With optB88-vdW, we obtain for a neutral B monovacancy in tetragonal lanthanum rhodium platinum boride LaRh₂PtB [P4/mmm] (30-atom cell, from the pure elements) (remark: doubtful: it includes the strain energy of another functional's geometry) a defect formation energy of 0.55 eV.
Calculations on Sb substituting for Se (site 1 of 3) in Cs2GeSe3 [C2/m] (1 in 18) with DD-RSH-CAM yield a calculated max. energy gap near EF of 2.543 eV, a calculated E_LUMO − E_HOMO of 2.543 eV, a total spin moment per cell of 1 μ_B and a largest single-site spin moment (m_max) of 0.562 μ_B.
Calculations on the (100) tetragonal La₂Mn₂O₃Se₂ surface [I4/mmm] (4.0 Å film) with r2SCAN (remark: not the ground state) yield a surface energy γ of 0.76 J m-2.
Calculations on a neutral K monovacancy (6-fold site) in trigonal K₃NaP₂O₆F₂ [P3̄m1] (28-atom cell) with r2SCANh (remark: doubtful) yield a total spin moment per cell of 1 μ_B.
With HSEsol, we obtain for triclinic cadmium magnesium zinc oxide Cd₄Mg₃ZnO₈ [P1] (remark: doubtful: it includes the strain energy of another functional's geometry) an enthalpy of mixing ΔH_mix from the Cm end members CdZnO₂ and CdMgO₂ of -1.261 meV/atom.
Calculations on the (110) tetragonal intermetallic Ti₂WAl surface [P4/mmm] (4.6 Å film) with HSE06 (remark: doubtful: it includes the strain energy of another functional's geometry) yield a surface energy γ of 2.44 J m-2.
With r2SCAN, we obtain for a neutral Cr monovacancy (14-fold site) in tetragonal intermetallic Mo₄Cr₅ [I4/mmm] (27-atom cell, Mo-rich) a defect formation energy of 2.80 eV.
Calculations on P substituting for Te in rhombohedral lanthanum bismuth telluride La₂BiTe [R3̄m] (1 in 7) with PBEsol yield a substitution energy of 0.17 eV.
Calculations on the (010) triclinic intermetallic Ag₅In₄ surface [P1̄] (9.1 Å film) with PET-OMAD-S (machine-learned potential) (remark: doubtful) yield a surface energy γ of 0.79 J m-2.
With HSEsol, we obtain for a neutral Y monovacancy (next to 1 Ga, 7 In and 6 Y) in monoclinic intermetallic Y₆In₅Ga [C2/m] (36-atom cell) a mean density of states in a window of roughly ±0.4 eV centred on EF of 0.460 states/eV per atom.
Calculations on tetragonal intermetallic Sc₂RuNi [P4/mmm] with LDA yield a mean density of states in a window of roughly ±0.4 eV centred on EF of 0.453 states/eV per atom.
With HSE06, we obtain for the (001) surface of Ni8Sb [I4/mmm] (7.2 Å film) (remark: doubtful: it includes the strain energy of another functional's geometry) a surface energy γ of 1.15 J m-2.